Formula & Space group & System & Method & Result \\
\hline
hafnium iridium antimonide (Hf₆IrSb₂) & P31m, No. 157 & Pb_Sb, 1 in 6 & r2SCAN & lattice parameter a 7.795 angstrom; unit-cell parameter c 3.622 angstrom; mean distance between the dopant and its 9 nearest neighbours 3.018 angstrom; relative variation of the volume per atom 0.492 % \\
Na₂HOBr & P2₁/m, No. 11 & neutral v_H, 30-atom cell & HSE06 & calculated occupied-unoccupied gap 3.002 eV; net spin magnetic moment per cell 1 μ_B; largest local spin magnetic moment μ_spin 0.902 μ_B \\